First-principles data

* ZnAgPd3 (#12): PET-MAD-S 1.6 (machine-learned potential) volume 15.0 Å³/atom
* Sr2PtPd3Ga4 (P-4m2), Pb substituting for Ga (site 1 of 3), 1 in 16: GGA-PBEsol substitutional energy 0.79 eV